First-principles data

Formula	Case	Functional	Remark	Result
Ir in place of one Si atom 5.0 Å below the Ni/Si-terminated NiSi(010) surface	axes b < a < c	BEEF-vdW on rescaled rev-vdW-DF2 geometries	the same calculation in rev-vdW-DF2 missed its lab check on pure metals	E_f(Ir_Si) with respect to solid Ir and Si 2.17 eV
substitutional Hf at a site 3.0 Å below the Mo(100) surface	-	RPBE on rescaled rev-vdW-DF2 geometries	the same calculation in rev-vdW-DF2 missed its lab check on pure metals	E_f(Hf_Mo) with respect to solid Hf and Mo -0.40 eV; E_seg (vs. equivalent site 4.6 Å deep, negative when this site is preferred) -0.40 eV
Na on Ru's site in amorphous Ru46W28N26	mean over sites	RPBE on r²SCAN geometries	not checked against measurements; a learned potential made the glass; the glass settled further at some sites; only 2 sites gave a value	substitution energy with bulk Na and bulk Ru as reference states 1.51 eV
Hf-site Be in amorphous Hf41Si11N48	averaged over the different sites	r2SCAN	not checked against measurements; a learned potential made the glass	substitution energy with bulk Be and bulk Hf as reference states 2.03 eV
S_Ti defect at a depth of 2.8 Å in Si/Ti-terminated C54-TiSi2(131)	unit cell with a < b < c, S leaves the site during geometry optimization	BEEF-vdW on rescaled rev-vdW-DF2 geometries	the same calculation in rev-vdW-DF2 missed its lab check on pure metals; metastable, as a structure with a displaced host atom lies lower	E_f(S_Ti) referenced to H2S(g) − H2(g) and solid Ti 3.85 eV; E_seg (vs. equivalent site 4.6 Å deep, negative when this site is preferred) 0.10 eV
Al/Co-terminated CoAl(110) with one Co atom 2.1 Å below the surface replaced by S	S does not stay on-site when relaxed	BEEF-vdW on rescaled rev-vdW-DF2 geometries	the same calculation in rev-vdW-DF2 missed its lab check on pure metals; metastable, as a structure with a displaced host atom lies lower	substitution energy E_sub with μ_S = E(H2S) − E(H2) in the gas phase and μ_Co from FM bulk Co 1.79 eV; E_seg (vs. equivalent site 4.1 Å deep, negative when this site is preferred) -1.17 eV
substitutional Zr at a site 1.2 Å below the Rh(110) surface	-	r²SCAN+rVV10 on rescaled rev-vdW-DF2 geometries	the same calculation in rev-vdW-DF2 missed its lab check on pure metals	E_f(Zr_Rh) with respect to solid Zr and Rh -2.85 eV; E_seg (vs. equivalent site 5.2 Å deep, negative when this site is preferred) -0.52 eV
Si/Ti-terminated TiSi(210) with one Ti atom 0.4 Å below the surface replaced by Pt	lattice constants b < c < a	BEEF-vdW on rescaled rev-vdW-DF2 geometries	the same calculation in rev-vdW-DF2 missed its lab check on pure metals	E_f(Pt_Ti) with respect to solid Pt and Ti -0.02 eV; E_seg (vs. equivalent site 5.1 Å deep, negative when this site is preferred) -1.75 eV